{"compound": "the reaction CH2CHCHCHO* + O* → CH2CHCHCO* + OH* on Ru(0001)", "method": "rev-vdW-DF2", "C-H bond length in the transition state (breaking bond) [Å]": 1.52, "H···O distance in the TS geometry (bond making) [Å]": 1.31, "modulus of the imaginary harmonic frequency of the transition structure on a rigid slab [cm⁻¹]": 1519, "q_Bader(ads) at the TS [e]": -1.36, "ΔE_ZPE‡ for the forward reaction [eV]": -0.14}